First-principles data

HSE06 run on ordered Mg0.5Zn0.5Se (P-4m2, No. 115), hafnium atom occupying a zinc lattice site (Hf_Zn), an ordered alloy finished: q_max (stable charge states) = 2 e, lower limit of the stable charge states = 0.00 e
DD-RSH-CAM run on α-Bi2Te3, magnesium atom occupying a bismuth lattice site (Mg_Bi) (remark: this method missed its lab check) finished: q_max (stable charge states) = 0.00 e, lower limit of the stable charge states = -1 e